| Formula | Method | Remark | Result |
|---|---|---|---|
| 2D heterostructure PtTeSe/PtSeTe | r2SCAN+rVV10 with HSE06 band edges | this method failed a lab check: barrier for holes | valence band offset (PtSeTe relative to PtTeSe) 0.555 eV |
| Pm-3m CoAl(100) on F-43m YNiSb(100) | r2SCAN+rVV10 with HSE06 band edges | this method failed a lab check: a barrier's change between two metals on one substrate | electron barrier height 0.308 eV; hole barrier height 0.0929 eV |